Cr1 O18 W5 in P2$_{1}$, no. 4; r²SCAN; ρ$_{calc}$ 6.35 g/cm³; energy relative to competing phases 23 meV/atom; cohesive energy E$_{c}$ 6.12 eV/atom
InVO$_{4}$ (indium vanadate) in P$\bar{1}$, no. 2; r2SCAN+rVV10; ρ$_{calc}$ 5.81 g/cm³; cohesive energy E$_{c}$ 5.45 eV/atom; vs measured: InVO4 (phase not stated): density = 4.61 g/cm³ (crystalline phase)
K1 Se8 Ti5 in C2/m, no. 12; r²SCAN; ρ$_{calc}$ 4.92 g/cm³; energy relative to competing phases -6 meV/atom; cohesive energy E$_{c}$ 4.59 eV/atom; DOS(E$_{F}$) 0.42 per eV per atom
Al7 Ca3 Cu16 La3 in R3m, no. 160; r²SCAN; ρ$_{calc}$ 5.93 g/cm³; cohesive energy E$_{c}$ 3.89 eV/atom; DOS(E$_{F}$) 0.483 per eV per atom
As8 Bi14 S12 Sn1 Tc1 in P3m1, no. 156; r²SCAN; ρ$_{calc}$ 7.09 g/cm³; energy relative to competing phases 103 meV/atom; cohesive energy E$_{c}$ 2.95 eV/atom
B1 O6 Sc3 in Pnma, no. 62; r²SCAN; ρ$_{calc}$ 3.71 g/cm³; energy relative to competing phases 35 meV/atom; cohesive energy E$_{c}$ 7.04 eV/atom
Cu1 O3 V1 in R3c, no. 161, without spin polarization; r2SCAN+U; ρ$_{calc}$ 5.45 g/cm³
Ho2 Ni1 Sn6 in Cmmm, no. 65; r²SCAN; ρ$_{calc}$ 8.51 g/cm³; energy relative to competing phases -7 meV/atom; DOS(E$_{F}$) 0.31 per eV per atom